Calculated properties

crystal & case & theory & remark & result \\
\hline
amorphous SiO$_{2}$ with 4.1 OH/nm² & reaction O-[C3H9Si]* + HfCp2Cl2 → O-Hf(C5H5)2Cl* + [C3H9Si]Cl (HfCp2Cl2 = dichlorobis(cyclopentadienyl)hafnium) at a full inhibitor layer of (dimethylamino)trimethylsilane (bound by SiMe3(NMe2) + H* → SiC3H9* + C2H7N; 2.8 per nm²), 1.45 nm² cell & HSE06-D3(BJ)//r²SCAN+rVV10 & not checked against measurements; one patch of a glass that a learned potential made; the slab has a lower form & reaction energy from the separated reactants to the adsorbed products 0.26 eV; ΔE$_{rxn}$ (separated reactants → separated products) 0.35 eV \\
amorphous HfO$_{2}$ with 6.7 OH/nm² & reaction O-H* + Hf(OtBu)4 → O-Hf(OtBu)3* + tBuOH (Hf(OtBu)4 = tetrakis(tert-butoxo)hafnium) at a full inhibitor layer of butanethiol (bound by BuSH + OH* → C4H9S* + H2O; 3.3 per nm²), 1.19 nm² cell & optB88-vdW//r²SCAN+rVV10 & not checked against measurements; a surface atom is drawn up, over an unknown barrier; one patch of a glass that a learned potential made & reaction energy from the separated reactants to the adsorbed products -0.24 eV; ΔE$_{rxn}$ (separated reactants → separated products) 0.25 eV \\
bare Ru(0001) surface & reaction CF3C2H4SH → C3H4F3S* + H* (by C-H scission), 1.01 nm² cell & RPBE//r²SCAN+rVV10 & not checked against measurements & ΔE$_{rxn}$ (separated reactants → adsorbed products, surface annealed) -0.57 eV \\
dissociation of adsorbed N(CH$_{3}$)$_{2}$ into adsorbed CH$_{3}$NCH$_{2}$ and H on Mo(321) & - & RPBE//rev-vdW-DF2 & not checked against measurements & ΔE of reaction with adsorbates at infinite separation -0.16 eV \\
Si$_{0.5}$Ge$_{0.5}$(100) (2×1) reconstruction with one Cl on each atom of the dimers & etch step (*Ge)(*Si)SiCl2 + HCl(g) → (*Si)SiCl3 + *GeH (HCl breaking the Si-Ge back bond; once the site has reacted with 1 Cl2), 1.22 nm² cell & rev-vdW-DF2//r²SCAN+rVV10 & not checked against measurements; includes the strain of a crowded layer; one random arrangement of the alloy; other bonds change too & product energy with respect to the separated reactants 0.40 eV \\
bare W(110) surface & reaction PhPO3H2 → C6H6O3P* + H* (by C-H scission; PhPO3H2 = phenylphosphonic acid), 1.13 nm² cell & r²SCAN+rVV10 & not checked against measurements & reaction energy from the separated reactants to the adsorbed products -4.58 eV \\
the reaction SiHI* → SiH* + I* on Si-terminated Mo3Si(110) & - & optB88-vdW//rev-vdW-DF2 & not checked against measurements & ΔE of reaction with adsorbates at infinite separation -0.15 eV \\
dissociation of adsorbed CF$_{2}$C(O)CCO into adsorbed CFC(O)CCO and F on Cu(111) & - & r²SCAN+rVV10//rev-vdW-DF2 & not checked against measurements & ΔE of reaction with adsorbates at infinite separation -0.40 eV \\
bond cleavage in N$_{2}$H$_{4}$* to yield NH$_{2}$NH* and H* on Rh(111) with an acetylacetonate adlayer of 1.3 ligands nm⁻² & 1.57 nm² cell, acac: acetylacetonate & optB88-vdW//rev-vdW-DF2 & not checked against measurements & ΔE of reaction with adsorbates at infinite separation -0.16 eV \\
Si(100)-(2×1) surface with every surface dimer terminated by one F per atom & etch step (*Si)2(*SiF)Si• + HF(g) → (*Si)2(*SiF)SiF + H(g) (the dangling bond taking F from HF), 1.18 nm² cell & rev-vdW-DF2//r²SCAN+rVV10 & not checked against measurements & ΔE$_{rxn}$ (separated reactants → separated products) 0.40 eV \\
β-Si$_{3}$N$_{4}$(0001) surface with OH and NH densities of 6.0 and 6.0 nm⁻², respectively & reaction Ru(cymene)(chd) → Ru(cymene)* + chd (Ru(cymene)(chd) = (1,3-cyclohexadiene)(p-cymene)ruthenium), 1.50 nm² cell & r²SCAN+rVV10 & not checked against measurements; the slab has a lower form & ΔE$_{rxn}$ (separated reactants → separated products) 2.63 eV \\
loss of one H atom from adsorbed CH$_{2}$OH to the N/Ti-terminated TiN(100) surface, leaving CHOH* and H* & - & r²SCAN+rVV10//rev-vdW-DF2 & not checked against measurements & ΔE of reaction with adsorbates at infinite separation 1.15 eV \\